Computed values

compound	symmetry	system	method	result
GdZnIn	P6₃/mmc, hexagonal	recoil-free γ-ray resonance absorption by gadolinium-155	r²SCAN	Gd isomer shift relative to the SmPd₃ source 0.51 mm/s; Gd quadrupole interaction eQV_zz -2.94 mm/s; EFG tensor eigenvalue V_zz for Gd -6.68 ×10²¹ V/m²; η_Q(Gd) 0.00
Hf₂MnCu	Fm-3m, cubic	-	r²SCAN	calculated bandgap 0.00 eV
La3IrAu	Pnma	-	r²SCAN	electronic density of states at the Fermi level N(E_F) 0.97 per eV per atom
NbNi5	Cmmm	-	r²SCAN	elastic stiffness constant C44 121 GPa; elastic stiffness constant C55 123 GPa; elastic stiffness constant C66 122 GPa
Cs₄Co₃F₁₀	P-1, triclinic	-	HSE06	maximum magnitude of the atomic-sphere moment μ(Co) 2.64 μ_B
AuInCr₄S₈	F-43m, cubic	-	r2SCAN shifted to the HSE06 gap	direct absorption coefficient at 589 nm 3.1 per μm; maximum theoretical PV efficiency for a 0.5-micrometer-thick absorber (direct absorption only) 24.0 %
TaCoAl₅	P4/mmm, tetragonal	-	r²SCAN	reflectance at 450 nm 45 %; reflectance at 550 nm 48 %; reflectance at 633 nm 51 %; reflectance at 650 nm 51 %
Cr₅Rh₆As	Immm, orthorhombic	-	r²SCAN	average Bader charge of Cr 0.85 e; average Bader charge of Rh -0.71 e; average Bader charge of As 0.01 e
MgAg₃Zn₂	P4/mmm, tetragonal	-	r²SCAN	ε_2^inter(0.5 eV) 76; ε_2^inter(0.75 eV) 24; ε_2^inter(1 eV) 9.0; ε_2^inter(1.25 eV) 4.4; ε_2^inter(1.5 eV) 3.3; ε_2^inter(2 eV) 4.9
Hg2OsCl8	C2/m	-	r2SCAN+rVV10	total magnetic moment per atom 0.00 μ_B/atom
TlHgInI₂	P2₁/m, monoclinic	-	r2SCAN+rVV10	calculated bandgap 1.56 eV
magnesium ultraphosphate	P2₁/c, monoclinic	-	r2SCAN shifted to the HSE06 gap	RI (long-wavelength limit) 1.54; optical dielectric constant 2.38; n at 589 nm 1.55; long-wavelength Δn 0.035; Δn at 589 nm 0.036; V_d 84